Simulation summary

Crystal & Symmetry & Case & Theory & Result \\
\hline
In$_{3}$AsSb$_{2}$ & P-3m1, No. 164 & under uniaxial strain of +1.6% in the [0001] direction & DFT-HSE06 & N(E) within ~0.4 eV of E$_{F}$ 0.430 states/eV per atom \\
YScN$_{2}$ & C2, No. 5 & -2% biaxial strain parallel to (010) & DFT-PBEsol & strain energy E$_{s}$ 14.08 meV/atom; average in-plane stress (tensile positive) -8.919 GPa \\